DFT results

r2SCAN+SOC run on Rh3In (space group I4/mmm), (100) surface, 5.9 Å film finished: E_surf = 2.00 J m-2